DFT results

## SrGe2O5 (space group P-1), at T = 600 K
r2SCAN results
lattice heat conductivity: 2.7 W m-1 K-1
isotopically pure κph: 2.7 W m-1 K-1
lattice thermal conductivity of a polycrystal with 100 nm grains: 2.4 W m-1 K-1
lattice component of thermal diffusivity: 0.86 mm²/s
heat capacity at constant volume (Cv): 3.17 MJ/(m³ K)
heat-capacity-weighted anharmonic phonon linewidth as a percentage of frequency: 4.6

## Sr5P8 (space group C2/m), at T = 300 K
r²SCAN+rVV10 results
lattice heat conductivity: 2.8 W m-1 K-1
isotopically pure κph: 2.9 W m-1 K-1
lattice thermal conductivity of a polycrystal with 100 nm grains: 2.0 W m-1 K-1
lattice component of thermal diffusivity: 1.9 mm²/s
heat capacity at constant volume (Cv): 1.46 MJ/(m³ K)
heat-capacity-weighted anharmonic phonon linewidth as a percentage of frequency: 1.8

## SmBi2O4I (space group P4/mmm), at T = 600 K
r2SCAN results
lattice heat conductivity: 2.6 W m-1 K-1
isotopically pure κph: 2.6 W m-1 K-1
lattice thermal conductivity of a polycrystal with 100 nm grains: 2.3 W m-1 K-1
lattice component of thermal diffusivity: 1.2 mm²/s
heat capacity at constant volume (Cv): 2.10 MJ/(m³ K)
heat-capacity-weighted anharmonic phonon linewidth as a percentage of frequency: 6.9

## Rb2S5 (dirubidium pentasulfide) (space group P2_12_12_1), at T = 300 K
r²SCAN+rVV10 results
lattice thermal conductivity along the a axis: 0.43 W m-1 K-1
κph ∥ b: 0.56 W m-1 K-1
lattice thermal conductivity along the c axis: 0.33 W m-1 K-1

## BaLa2CoS5 (space group I4/mcm), at 300 K
r2SCAN results
lattice heat conductivity: 1.5 W m-1 K-1
isotopically pure κph: 1.5 W m-1 K-1
lattice thermal conductivity of a polycrystal with 100 nm grains: 1.2 W m-1 K-1
lattice component of thermal diffusivity: 0.94 mm²/s
heat capacity at constant volume (Cv): 1.61 MJ/(m³ K)
heat-capacity-weighted anharmonic phonon linewidth as a percentage of frequency: 3.0

## CaMg6VO8 (space group P4/mmm), at T = 300 K
r²SCAN+U results
lattice heat conductivity: 19 W m-1 K-1
isotopically pure κph: 19 W m-1 K-1
lattice thermal conductivity of a polycrystal with 100 nm grains: 10 W m-1 K-1
lattice component of thermal diffusivity: 6.0 mm²/s
heat capacity at constant volume (Cv): 3.17 MJ/(m³ K)
heat-capacity-weighted anharmonic phonon linewidth as a percentage of frequency: 1.5

## YAgOTe (space group P4/nmm), at T = 300 K
r2SCAN results
lattice heat conductivity: 1.7 W m-1 K-1
isotopically pure κph: 1.7 W m-1 K-1
lattice thermal conductivity of a polycrystal with 100 nm grains: 1.6 W m-1 K-1
lattice component of thermal diffusivity: 0.92 mm²/s
heat capacity at constant volume (Cv): 1.85 MJ/(m³ K)
heat-capacity-weighted anharmonic phonon linewidth as a percentage of frequency: 6.7

## ordered LiTa0.5Nb0.5O2 (space group P-6m2), at T = 600 K
r2SCAN results
lattice thermal conductivity along the a axis: 12 W m-1 K-1
κph ∥ b: 12 W m-1 K-1
lattice thermal conductivity along the c axis: 1.9 W m-1 K-1

## RbFe2S3 (space group Cmcm), at 600 K
r2SCAN results
lattice heat conductivity: 0.74 W m-1 K-1
isotopically pure κph: 0.75 W m-1 K-1
lattice thermal conductivity of a polycrystal with 100 nm grains: 0.70 W m-1 K-1
lattice component of thermal diffusivity: 0.44 mm²/s
heat capacity at constant volume (Cv): 1.67 MJ/(m³ K)
heat-capacity-weighted anharmonic phonon linewidth as a percentage of frequency: 7.6

## BaB2S6 (space group Cmce), at 600 K
r2SCAN results
lattice thermal conductivity along the a axis: 1.4 W m-1 K-1
κph ∥ b: 1.2 W m-1 K-1
lattice thermal conductivity along the c axis: 0.41 W m-1 K-1

## MgFe2SnO6 (space group R3), at T = 600 K
r²SCAN+U results
lattice thermal conductivity along the a axis: 4.8 W m-1 K-1
κph ∥ b: 4.8 W m-1 K-1
lattice thermal conductivity along the c axis: 4.9 W m-1 K-1

## ZnSiN2 (zinc silicon nitride) (space group I-42d), at T = 600 K
r2SCAN results
lattice heat conductivity: 22 W m-1 K-1
isotopically pure κph: 22 W m-1 K-1
lattice thermal conductivity of a polycrystal with 100 nm grains: 8.7 W m-1 K-1
lattice component of thermal diffusivity: 6.2 mm²/s
heat capacity at constant volume (Cv): 3.51 MJ/(m³ K)
heat-capacity-weighted anharmonic phonon linewidth as a percentage of frequency: 1.5